Calculated properties

Compound & Functional & Remark & Theoretical electronic band gap ignoring tail states [eV] \\
\hline
amorphous As28S72 & DFT-HSE06 & a learned potential made the glass & 2.829 \\
amorphous S-As-Se-Ge (29 at.% As, 20.1 at.% Se and 12 at.% Ge, balance S) & DFT-HSE06 & a learned potential made the glass & 2.518 \\
amorphous Si16Ge8S49.4Se26.6 & DFT-HSE06 & a learned potential made the glass & 3.142 \\
amorphous As32Se68 & DFT-HSE06 & a learned potential made the glass & 2.162 \\
amorphous Se-As-Sb (28 at.% As and 20 at.% Sb, balance Se) & DFT-HSE06 & a learned potential made the glass & 1.915 \\
amorphous As13Si9S55.4Te22.6 & r²SCAN+D3 & a learned potential made the glass & 1.615 \\